{"compound": "Sr₃Ag₂Mg₂P₄", "space_group": "P-3m1, trigonal", "system": "-2% equibiaxial strain in (10-10)", "method": "CAM-B3LYP", "volume [Å³ per atom]": 22.9}
{"compound": "Zr3Au", "space_group": "P4/mmm", "system": "on the lattice of Nb3Au", "method": "optB88-vdW", "density of states within about 0.2 eV of the Fermi level [states/eV per atom]": 1.150, "mean Fermi velocity [10⁵ m/s]": 3.350}
{"compound": "TiRhCuAl", "space_group": "F-43m, cubic", "method": "r2SCAN+rVV10", "density of states within about 0.2 eV of the Fermi level [states/eV per atom]": 0.742, "mean Fermi velocity [10⁵ m/s]": 3.092, "Drude plasma energy (mean over directions) [eV]": 3.919, "resistivity times mean free path, ρλ (mean over directions) [10⁻¹⁶ Ω m²]": 10.68}
{"compound": "In2GaAlP4", "space_group": "Pm", "system": "-2% uniaxial strain along [010]", "method": "HSE06", "remark": "without LO-TO splitting", "highest zone-center phonon [cm⁻¹]": 426}
{"compound": "In₃GaP₄", "space_group": "P-4m2, tetragonal", "method": "LDA", "volume [Å³ per atom]": 23.5}
{"compound": "Sn₇Ge₄Si", "space_group": "P3m1, trigonal", "system": "+0.8% equibiaxial strain in (0001)", "method": "PBEsol+D3(BJ)", "calculated band gap [eV]": 0.00}
{"compound": "Cd6SeSTe4", "space_group": "C2", "method": "GGA-PBEsol", "remark": "doubtful: it relaxed to a cell whose proportions differ from the given one's by over 8%; without LO-TO splitting", "highest zone-center phonon [cm⁻¹]": 258}
{"compound": "SrPd2In", "space_group": "P63/mmc", "system": "+1% uniaxial strain along [11-20], other dimensions held", "method": "HSEsol", "density of states within about 0.2 eV of the Fermi level [states/eV per atom]": 0.370, "energy relative to the unstrained cell [meV/atom]": 1.085, "uniaxial stress, positive in tension [GPa]": 1.500}
{"compound": "InBi", "space_group": "P63mc", "method": "PBEsol+D3(BJ)", "density of states within about 0.2 eV of the Fermi level [states/eV per atom]": 0.053, "energy relative to the P4/nmm structure [meV/atom]": 169.0}
{"compound": "Si₆CSn₂Ge₃", "space_group": "C2, monoclinic", "method": "GGA-PBEsol", "lowest optical phonon at the zone centre (negative if imaginary) [cm⁻¹]": 67.39}
{"compound": "HfCrPt₄", "space_group": "Pmmm, orthorhombic", "method": "rev-vdW-DF2", "remark": "not the ground state", "magnetic moment [μB per atom]": 0.32}
{"compound": "Y₂ZnGeN₄", "space_group": "I-4, tetragonal", "method": "AM05", "volume [Å³ per atom]": 14.4}